CoPt₃Se₈ in R-3m, #166 | r²SCAN+rVV10 | calculated band gap including spin-orbit coupling 0.00 eV
NbO₆RhRu in P-31c, #163, ruthenium-99 Mössbauer spectra | r2SCAN | isomer shift at Ru nuclei with respect to a metallic Ru absorber -0.27 mm/s | e²qQ for Ru 0.52 mm/s | electric field gradient Vzz at Ru 6.70 ×10²¹ V/m² | EFG asymmetry parameter η at the Ru site 0.00
CsSnH in P21/m | r²SCAN+rVV10 | average partial charge on cesium by Bader partitioning 0.72 e | average partial charge on tin by Bader partitioning -0.23 e | average partial charge on hydrogen by Bader partitioning -0.49 e
PrSbTe in P4/nmm | r²SCAN+rVV10 | Pr 5d orbital occupancy per atom 2.1 | Sb 5s orbital occupancy per atom 1.7 | DOS-weighted average of E − EF over occupied Sb 5s states -9.06 eV | Sb 5p orbital occupancy per atom 3.3 | DOS-weighted average of E − EF over occupied Sb 5p states -2.58 eV | Te 5s orbital occupancy per atom 1.7
FeP₂Zr₂ in C2/m, #12 | r2SCAN | electric field gradient Vzz at Fe 9.03 ×10²¹ V/m² | EFG asymmetry parameter η at the Fe site 0.10
Ca₂Pd₃RhSn₄ in P-4m2, #115 | r2SCAN | density of states at the Fermi level with spin-orbit coupling 0.50 per eV per atom
Ba₂GePd₂ in Fdd2, #43 | r2SCAN | Bader volume averaged over Ba sites 27.3 Å^3 | Bader volume averaged over Pd sites 25.1 Å^3 | Bader volume averaged over Ge sites 26.4 Å^3
Mg5Rh2Ir in I4/mmm | r2SCAN | unscreened plasma frequency 4.43 eV | Fermi velocity vF (rms) 5.82 ×10⁵ m/s | interconnect figure of merit ρλ 15.5 ×10⁻¹⁶ Ω m² | minimum plasma energy ħω_p 3.92 eV | maximum plasma frequency 5.31 eV | ρλ along the most favorable axis 11.2 ×10⁻¹⁶ Ω m²